DFT results

With HSE06 on r2SCAN+rVV10 geometries, we obtain for a free-standing (101) film of 4 cation layers cut from anatase (I41/amd) TiO2 (at -2% biaxial strain, bare) (remark: not checked against measurements; these methods wrongly put other TiO2 phases below rutile) an energy relative to the bulk rutile (P42/mnm) phase without strain of 97.1 meV per cation and an energy of the equally strained crystal that it was cut from relative to the bulk rutile (P42/mnm) phase without strain of -68.2 meV per cation.